DFT results

reduced-density amorphous InGaZnO4 (ρ = 5.24 g cm⁻³), Ga atom (bonded to 4 O; 2.82 Å from the defect) at an O vacancy (charge 0; the missing O was bonded to 1 In, 1 Ga and 1 Zn; nearest metals Zn at 1.7 Å, In at 1.7 Å, Ga at 2.8 Å, In at 3.1 Å and Ga at 3.3 Å) | HSE06 on r²SCAN geometries (remark: such values missed their lab check; a learned potential made the glass) | quadrupole coupling C_Q of ⁷¹Ga: 20.8 MHz